Simulation summary

Experiment gives BP (F-43m) a refractive index of 3.26 (at 514.5 nm, 298 K, Brewster angle). Experiment gives BP (zinc-blende, F-43m) an electronic permittivity of 8.2. PBEsol gives wurtzite BP (space group #186) a lowest optical phonon at the zone centre (negative if imaginary) of 209.7 cm⁻¹, a mean electronic relative permittivity of 9.259, a long-wavelength refractive index (mean over directions) of 3.043 and a birefringence (extraordinary less ordinary index) of 0.084.

MACE-MPA-0 (machine-learned potential) predicts that BaSrCuSb₂ (space group #36) has a shear modulus (Hill average) of 12.95 GPa, a Young's modulus (Hill average) of 31.92 GPa, a Poisson's ratio (Hill average) of 0.232, a longitudinal speed of sound in a polycrystal of 2.683 km/s, a transverse speed of sound in a polycrystal of 1.585 km/s and an elastic Debye temperature of 160.9 K.

LDA predicts that Tl2PdHgCl6 (space group C2/m) (+3% shear strain between [001] and [010]) has a calculated band gap of 1.30 eV.

HSE06 predicts that Y2HfIn2 (space group Immm) has a density of states within about 0.2 eV of the Fermi level of 0.895 states/eV per atom.

r2SCAN predicts that SrPb₃S₄ (space group #166) (+0.5% uniaxial strain along [1-100]) has a mean transverse strain of -0.149 %.

PBEsol gives Cs4BaSr3Bi4 (space group I-42m) (-1.6% biaxial strain in the (001) plane) an energy relative to the unstrained cell of 1.707 meV/atom and a mean in-plane stress, positive in tension of -0.355 GPa.

r2SCAN gives Mg₂ScPd₃ (space group #123) a formation energy of -0.80 eV per atom.

Experimentally, Mg2GeO4 (spinel, Fd-3m) has an optical gap of 5.1 eV (film, spectroscopic ellipsometry). HSE06 predicts that Mg2GeO4 (space group Fd-3m) has a calculated band gap of 5.21 eV.

r2SCAN gives BaSrMgB₂O₆ (space group #8) a mean electron effective mass of 0.67 electron masses.

BEEF-vdW predicts that VP₂ (space group #12) has a volume of 13.7 Å³ per atom.

r2SCAN predicts that HfAg₂ (space group #129) (at 5 GPa) has a lattice constant a of 3.120 Å, a lattice constant c of 11.19 Å, a density of 12.01 g/cm³, a mean distance to the nearest neighbour of 2.857 Å, a shortest distance from Ag to its first shell of neighbours of 2.807 Å and a longest distance from Ag to its first shell of neighbours of 3.475 Å.

vdW-DF3-opt1 gives RbCs₂P (space group #225) a calculated band gap of 0.71 eV.

PBEsol predicts that KNaRb₂Se₂ (space group #99) has a lowest optical phonon at the zone centre (negative if imaginary) of -67.45 cm⁻¹, an onset of strong absorption (10 per μm) of 2.753 eV, a reflectance at 589 nm of 17.50 %, a refractive index at 589 nm of 2.411, an extinction coefficient at 589 nm of 0.232 and a refractive index at 193 nm of 1.239.

r2SCAN predicts that Zr₂Ta₅NbO₁₂ (space group #1) has a mean distance from Ta to its 5 nearest neighbours of 2.134 Å.

PET-OMAD-S+D3(BJ) (machine-learned potential) predicts that Ag₂In₂TeSe₃ (space group #5) has a shear modulus (Hill average) of 12.49 GPa, a Young's modulus (Hill average) of 34.74 GPa, a Poisson's ratio (Hill average) of 0.391, a longitudinal speed of sound in a polycrystal of 3.381 km/s, a transverse speed of sound in a polycrystal of 1.433 km/s and an elastic Debye temperature of 159.6 K.

HSE06 predicts that MgCd₄Se₂Te₃ (space group #119) has a formation energy of -0.78 eV per atom.

PBEsol predicts that Ag₂YInI₆ (space group #146) has a mean electron effective mass of 0.58 electron masses.

PBEsol predicts that YNiAuZn (space group #160) (+1.5% biaxial strain in the (0001) plane) (remark: without LO-TO splitting) has a highest zone-center phonon frequency of 203 cm⁻¹.

PET-MAD-S 1.6 (machine-learned potential) gives In₃GaAs₃Sb (space group #6) (remark: without LO-TO splitting) a highest zone-center phonon frequency of 223 cm⁻¹.

WC gives K2NiF4-type Ba₂SnO₄ (+1.5% shear strain between [001] and [100]) a calculated smallest direct gap of 3.166 eV.

HSEsol gives ZrAuAl (space group #194) (+3% uniaxial strain along [11-20]) a lowest optical phonon at the zone centre (negative if imaginary) of -96.00 cm⁻¹.

HSE06 predicts that PbZn₃Te₄ (space group #215) (remark: without LO-TO splitting) has a highest zone-center phonon frequency of 156 cm⁻¹.

SCAN+rVV10 predicts that ordered BeTe₀.₇₅Se₀.₂₅ (space group #38) has a volume of 22.0 Å³ per atom.

HISS+SOC predicts that La₂CaAl (space group #123) has a density of states within about 0.2 eV of the Fermi level of 0.923 states/eV per atom and a mean Fermi velocity of 2.476 10⁵ m/s.